DFT results

We ran r2SCAN on r2SCAN+rVV10 geometries on a surface Hf atom (bonded to 4 O and 2 F, and to F of the adsorbate; 1.1 Å below the adsorbate-free surface's top heavy atom) beside intact adsorbed CHF3 on fluorine-terminated m-HfO2(001) with a bridging F density of 7.6 nm⁻² (coverage 0.95 per nm²) (remark: one of several forms of this termination; the surface is metastable, as it has a lower form) and found that its Hf Bader charge (ground state) is 2.66 e and its Bader charge on Hf in the core-hole state, including the charge of the hole is 2.84 e.